compound  space group  system  functional  remark  result
PtAu(100)  Cmmm  d_slab = 9.7 Å  r²SCAN+SOC  -  E_surf 1.9 J/m^2
LaYTa2O8  C2  -  DFT (r2SCAN)  -  ρ_calc 7.608 g cm⁻³; average nearest-neighbor distance ⟨dNN⟩ 1.977 Å; cell parameter a 7.119 Å; lattice parameter b 11.21 Å; unit-cell parameter c 5.116 Å; ∠(a, c) of the conventional cell 129.9 °
Nb2RhAl3  P63/mmc  (10-10) surface, 13.5 Å film  DFT (PBEsol)  -  E_surf 2.1 J/m^2
pentamolybdenum trisilicide  C2/c  molybdenum-site hafnium (15-fold site), 1 in every 20 substituted  MACE-MPA-0 (machine-learned potential)  -  energy of substitution -0.6 eV
HfTi2N2  Immm  (100) surface, 7.7 Å film  DFT (r2SCAN)  -  vacuum work function 3.3 eV
titanium monotelluride  I4_1md  neutral tellurium monovacancy, periodic cell with 36 atoms  HSE12  -  calculated HOMO-LUMO gap 0.025 eV
SrPdAs  P6_3/mmc  palladium-site cadmium, 1 in every 8 substituted  optB88-vdW  -  density of states within about 0.4 eV of the Fermi energy 0.486 states/eV per atom
Bi3Sb2Se2  P-1  -  DFT (r2SCAN)  -  calculated band-gap energy 0.0 eV
CsCl-type YbIr  -  -  DFT (r2SCAN)  doubtful  density of states within about 0.2 eV of the Fermi energy 3.779 states/eV per atom; mean carrier speed at the Fermi energy 1.456 10⁵ m/s
RuZnSn4  I4/mcm  neutral tin monovacancy, 24 atoms per supercell, pure elements as reference  hybrid DFT (HSE06)  doubtful: it includes the strain energy of another functional's geometry  formation energy E_f 1.0 eV
SrZnAsF  -  (100) film, thickness ≈ 8 Å, P substituted for the outermost As  DFT (PBEsol)  -  average nearest-neighbor distance ⟨dNN⟩ 2.391 Å; height difference Δz between the highest and lowest atoms 6.263 Å; dNN between a substituted site and the rest of the film 2.325 Å
La6SnBi  P4/mmm  neutral lanthanum monovacancy (next to 4 Bi and 8 La), 32 atoms per supercell, pure elements as reference  DFT-LDA  doubtful: it includes the strain energy of another functional's geometry  formation energy E_f 1.3 eV
Pt2AuGa2(100)  P4/mbm  d_slab = 3.7 Å  r²SCAN+D3(BJ)-ATM  -  density of states within about 0.2 eV of the Fermi energy 0.409 states/eV per atom
ScNbGe(001)  I4/mmm  d_slab = 14.8 Å  r²SCAN+SOC  -  density of states within about 0.2 eV of the Fermi energy 0.791 states/eV per atom
zirconium triselenide  P2_1/m  zirconium-site tungsten, 1 in every 12 substituted  hybrid DFT (HSE06)  -  calculated HOMO-LUMO gap 0.000 eV
Ge7SbSi16  Pm  middle pair  MS-PBEl  doubtful: it includes the strain energy of another functional's geometry  E(pair) − E(isolated defects) 0.072 eV
Rb2CaSn2Se4  C2/m  -  HSE12s  -  calculated minimum vertical band gap 1.214 eV
TiCoAl  Cmcm  neutral Ti vacancy, 36-atom cell  DFT (r2SCAN)  -  average displacement of first-nearest-neighbor atoms away from the defect site -0.013 Å; largest displacement of a host atom 0.071 Å
Cd3ZnSe4  Pm  neutral Se vacancy (site 1 of 4), 32-atom cell  evGW@r²SCAN  -  calculated maximum gap around the Fermi energy 2.564 eV; calculated HOMO-LUMO gap 2.564 eV
BaIrRhB2(100)  I-4m2  d_slab = 3.9 Å  DFT-LDA  -  vacuum work function 4.3 eV
In2Au2Sn  P-3m1  gold-site gallium, 1 in every 12 substituted  PET-OMat-S (machine-learned potential)  -  energy of substitution 0.6 eV
zinc telluride  R-3m  sheet, 3 monolayers  mTASK  -  direction-averaged hole mass mh (harmonic mean) 0.290 m_0
MgInSnBi(110)  P4mm  d_slab = 12.2 Å  hybrid DFT (HSE06)  doubtful: it includes the strain energy of another functional's geometry  E_surf 0.4 J/m^2
Ti4VGa5(110)  P4/mmm  d_slab = 7.7 Å  r²SCAN+D3(BJ)-ATM  -  vacuum work function 4.1 eV
CsRbTlBi(010)  Imm2  d_slab = 12.5 Å  DFT (r2SCAN)  -  calculated band-gap energy 0.3 eV
Fr2KNiF6  I4/mmm  neutral Ni interstitial, 30-atom cell  hybrid DFT (HSE06)  doubtful  calculated maximum gap around the Fermi energy 1.593 eV
CsKSiF6  F-43m  -  DFT-LDA  -  E_mix (ref. K2SiF6 and Cs2SiF6, both Fm-3m) 27.27 meV/atom
Bi2Te2Se(010)  P2_1/m  d_slab = 6.5 Å  hybrid DFT (HSE06)  -  average nearest-neighbor distance ⟨dNN⟩ 2.788 Å; distance between the top and bottom atomic planes of the slab 5.143 Å; shortest interatomic distance 2.646 Å
RuCu2O5  C2/m  neutral oxygen monovacancy (4-fold site), periodic cell with 32 atoms  DFT (r2SCAN)  -  density of states within about 0.4 eV of the Fermi energy 0.596 states/eV per atom
CuZnBi  Cmcm  sheet, 2 monolayers  rVV10  doubtful  vacuum work function 4.1 eV
PtZn4Ag4  Cm  -  HISS  -  calculated band-gap energy 0.0 eV
Zr6AuGa  Pm-3  neutral helium in an interstitial position, periodic cell with 32 atoms  DFT (r2SCAN)  -  density of states within about 0.4 eV of the Fermi energy 0.802 states/eV per atom